Q: What does r2SCAN meta-GGA give for Al2 Sc1 Y2 [Immm]?
A: The unscreened plasma energy of free electrons is 2.42 eV, the least unscreened plasma energy over polarisations is 1.86 eV, the lowest plasmon is 13.09 eV, the plasmonic quality −ε1/ε2 at 633 nm is 0.37, the sunlight absorbed by an opaque piece is 44 % and the daylight through a 10 nm film is 38 %.